| Formula | Space group | System | Functional | Remark | Ionisation energy [eV] |
|---|---|---|---|---|---|
| Bi2BaLi4(10-11) surface | R-3m | 12.4 Å thick film | r²SCAN+D3(BJ) | - | 3.18 |
| SnTiS3Se | Pm | 2D sheet, number of layers: 2 | HISS | doubtful: the step to a band edge, which was taken from another method's bands, may not hold here | 6.83 |
| CsCaMnCl6 | C2 | (100) surface, 3.5 Å film | PBEsol+SOC | - | 6.87 |
| ScNbCo2Sb2 | Pmn21 | (100) surface, 10.5 Å film | DFT (PBEsol) | - | 4.09 |
| InAl3AsSb3 | Cm | (010) surface, 10.8 Å film | DFT-LDA | - | 5.03 |
| Na3HoCl6 | P21/c | (001) surface, 10.1 Å film | hybrid DFT (HSE06) | - | 8.11 |
| HgZn3S3Te | P3m1 | (11-20) surface, 4.0 Å film | EV93 | - | 5.58 |
| Mo4S5Se2Te | - | 2D sheet | hybrid DFT (HSE06) | doubtful | 5.72 |
| NbLiO2(11-20) surface | R3m | 7.2 Å thick film | DFT (PBEsol) | - | 3.20 |
| SnAg2BeS4(100) surface | I-4 | 11.3 Å thick film | DFT (r2SCAN) | - | 5.68 |
| AlAgSe2(101) surface | P42/m | 17.2 Å thick film | DFT (PBEsol) | - | 5.88 |
| WSSe | Pnnm | 2D sheet, 1-layer-thick film | r²SCAN+D3(BJ) | - | 5.55 |